Q: What does revPBE give for LiPt₆Zn in P4/mmm (remark: doubtful: it includes the strain energy of another functional's geometry)?
A: The formation energy is -0.3 eV/atom.

When EuPb3 (AuCu3 type, Pm-3m) is measured, the formation enthalpy is -41.94 kcal/mol (298 K, DTA).
Q: What does SevenNet-l3i5 (machine-learned potential) give for EuPb₃ in P4/mmm?
A: The formation energy is -0.4 eV/atom.

Task: estimate the LAK result for Zn₃GeO₄ in R3m (remark: doubtful: it includes the strain energy of another functional's geometry).
Answer: formation energy -1.5 eV/atom

Q: What does DFT (PBEsol) give for HfNbO4 in R-3m (remark: doubtful: it includes the strain energy of another functional's geometry)?
A: The formation energy is -3.2 eV/atom.

Task: estimate the DFT (PBE) result for HfZrTi₂O₈ in C222.
Answer: formation energy -3.2 eV/atom

Task: estimate the DFT (PBE) result for HfNb₂N₃ in I4/mmm.
Answer: formation energy -1.3 eV/atom

Q: What does PET-MAD-S 1.6 (machine-learned potential) give for KBeN in Cmce?
A: The formation energy is -0.7 eV/atom.

Q: What does DFT (PBE) give for Fe₂CoPt in Immm?
A: The formation energy is 0.0 eV/atom.

Task: estimate the PET-OMat-S (machine-learned potential) result for Pb₅STe₄ in I4/mmm.
Answer: formation energy -0.4 eV/atom

Q: What does DFT (PBE) give for HfPtSi in F4̄3m?
A: The formation energy is -1.0 eV/atom.

Task: estimate the DFT (PBE) result for K₂ZnZrO₄ in F4̄3m.
Answer: formation energy -2.0 eV/atom

Task: estimate the DFT (PBE) result for Nb₆Mn₁₆Ge₇ in Fm3̄m.
Answer: formation energy -0.2 eV/atom

Task: estimate the DFT (PBE) result for Cr₇Ru₆C₈ in P6/m.
Answer: formation energy 0.3 eV/atom

Task: estimate the PBE+U result for Mn₃Ru₄AgO₁₂ in Im3̄.
Answer: formation energy -1.5 eV/atom

Q: What does DFT-LDA give for MgZnGe₂O₄ in Cm (remark: doubtful: it includes the strain energy of another functional's geometry)?
A: The formation energy is -1.6 eV/atom.

Task: estimate the SevenNet-0 (machine-learned potential) result for VNiGeSi in Pm.
Answer: formation energy -0.3 eV/atom